First-principles data

With SG4, we obtain for Sn₆Ge₂Te₃Se₅ (I4/mmm, tetragonal) (remark: doubtful: the cell and its end members may not have kept one structure) a mixing enthalpy with respect to P4/mmm Sn₃GeTe₄ and P4/mmm Sn₃GeSe₄ of 11.35 meV atom⁻¹.